Task: estimate the ωB97M-V//r2SCAN+rVV10 result for the reaction Al* + F* + Ga(NMe2)3(g) → Al(NMe2)* + GaF(NMe2)2(g) at a top Al atom (originally bonded to 2 O and 2 F) on amorphous Al₂O₃ with 7.2×10¹⁴ F atoms/cm² (1.11 nm² cell) (remark: not checked against measurements; one patch of a glass that a learned potential made; the surface is metastable, as it has a lower form).
Answer: reaction energy of the ligand's uptake 0.22 eV

Task: estimate the HSE06-D3(BJ)//r2SCAN+rVV10 result for the reaction HfCl3* + F* + SiCl4(g) → HfCl4* + SiFCl3(g) at a top Hf atom (originally bonded to 5 F and 1 O) on amorphous HfO₂ with 6.7×10¹⁴ F atoms/cm² (1.19 nm² cell) (remark: not checked against measurements; a state may be metastable; one patch of a glass that a learned potential made; the surface is metastable, as it has a lower form).
Answer: reaction energy of the ligand's uptake -0.37 eV

Task: estimate the r2SCAN+rVV10 result for the reaction Al(Me2amd)* + F* + H(Me2amd)(g) → Al(Me2amd)2* + HF(g) (Me2amd = N,N'-dimethylacetamidinate) at a top Al atom (originally bonded to 5 F) on α-AlF₃(112̄0) (1.39 nm² cell) (remark: not checked against measurements).
Answer: reaction energy of the ligand's uptake -0.41 eV